Simulation summary

[PBE+D3(BJ)] trigonal HfTiPtSe6 (space group P3m1), +4.5% (0001) biaxial strain: strain component in the direction normal to (0001) = -3.269 %